First-principles data

According to r2SCAN meta-GGA, HfZrMoNi in P4mm, tetragonal has an average DOS within approximately ±0.4 eV of the Fermi level of 0.810 states/eV per atom.
According to GGA-PBEsol, NiPt3 in R-3m, rhombohedral has an average DOS within approximately ±0.4 eV of the Fermi level of 1.458 states/eV per atom, a spin polarization ratio near the Fermi energy of -26.59 %, a highest Gamma-point phonon wavenumber of the calculated cell of 218.7 cm⁻¹ and a maximum site-projected spin moment of 0.619 μ_B.